First-principles data

According to r2SCAN on PBEsol geometries, Nb on Mo's site at the 1/2⟨111⟩ 71° mixed dislocation in Mo (Im-3m) (Burgers vector 1/2⟨111⟩, line along ⟨111⟩, glide plane (110), one defect per 8.1 Å of line) (remark: this method missed its lab check in other metals) has a binding energy to the dislocation (positive if they attract) of 0.27 eV.
At the HSE06-D3(BJ)//r2SCAN+rVV10 level, the etch step (*N)2TiF2 + HF(g) → (*N)TiF3 + *NH (HF breaking the Ti-N back bond; once the site has reacted with 1 HF; Ti in place of the reacting Si atom; the site also has a dative bond to *NH2) on NH2/NH-terminated β-Si3N4(0001) (6.0 NH2/nm², 6.0 NH/nm²) (supercell cross-section 1.50 nm²) (remark: not checked against measurements; other bonds change too) shows a reaction energy (from the separated reactants to the product, at the best site found) of -1.46 eV.
At the harmonic transition-state theory on optB88-vdW//rev-vdW-DF2 level, the reaction ring-C6* → chain-C6* on Ir(111) (chain-C6: a chain of bare carbon atoms, ring-C6: a ring of bare carbon atoms) (remark: the same calculation in rev-vdW-DF2 missed its lab check on barriers) shows a log10 of the forward rate constant in s⁻¹ (200 °C) of -0.6, a log10 of the forward rate constant in s⁻¹ (300 °C) of 1.9, a log10 of the forward rate constant in s⁻¹ (400 °C) of 3.8 and a log10 of the backward rate constant in s⁻¹ (300 °C) of -1.2.
According to r2SCAN on r2SCAN+rVV10 geometries, a surface N atom (bonded to 5 Ti; level with the surface's top heavy atom; one of 13 alike) of bare TiN(100) has a Bader charge of N (ground state) of -1.75 e and a Bader charge of N (with the core hole, counting its charge) of -1.48 e.
According to ωB97M-V//ωB97X-D3(BJ), the gas-phase dissociative ionization e⁻ + EtNH2 → CH2NH2 + CH3⁺ + 2 e⁻ (parent molecule: ethylamine) has a thermochemical threshold energy at 0 K of 13.21 eV.
At the PBEsol (partly with r2SCAN force constants) + T-matrix and Boltzmann transport level, F on As's site in zinc-blende GaAs (F-43m) (neutral, F relaxed off the site, like an interstitial beside a vacancy) (remark: the same calculation in r2SCAN missed its lab check) shows a lattice thermal conductivity at 300 K (1e17 defects/cm³) of 35.9 W/(m K), a lattice thermal conductivity at 300 K (1e18 defects/cm³) of 35.2 W/(m K), a lattice thermal conductivity at 300 K (1e19 defects/cm³) of 30.3 W/(m K), a lattice thermal conductivity at 300 K (1e20 defects/cm³) of 16.7 W/(m K) and a lattice thermal conductivity at 300 K (1e21 defects/cm³) of 6.20 W/(m K).
According to scalar-relativistic r2SCAN, an isolated pair of neutral N and W atoms (lowest electronic state found, the interaction energy over the bare nuclei's repulsion) (remark: not checked against measurements) has a screening function (0.2 Å apart) of 0.219, a screening function (0.25 Å apart) of 0.167, a screening function (0.3 Å apart) of 0.130, a screening function (0.35 Å apart) of 0.102, a screening function (0.4 Å apart) of 0.0804 and a screening function (0.45 Å apart) of 0.0641.
At the HSE06 level, a defect pair of interstitial H and Au at a substitutional site in diamond cubic silicon (Fd-3m, no. 227) (charge +1, spin 1/2, about C1 symmetry, nucleus: Si with 3 Si at 2.32 to 2.39 Å and 1 Au at 2.36 Å, 4.01 Å from the atom with the most spin) (remark: the isotropic part lacks core polarization) shows a principal ²⁹Si hyperfine value (smallest in size) of -0.51 MHz, a principal ²⁹Si hyperfine value (middle in size) of -1.94 MHz and a principal ²⁹Si hyperfine value (largest in size) of -21.6 MHz.